Computed values

When the reaction Cu(cyclo[CCHCHCHCH])* → Cu* + cyclo[CCHCHCHCH]* on Al/Cu-terminated η2-CuAl(001) (axes b < c < a) is calculated with rev-vdW-DF2, the breaking Cu-C bond distance at the TS is 2.69 Å, the imaginary frequency of the transition state (magnitude, rigid slab) is 30 cm^-1, the net Bader charge of the adsorbate at the transition state is -1.74 e and the E_ZPE(TS) − E_ZPE(IS) is -0.05 eV.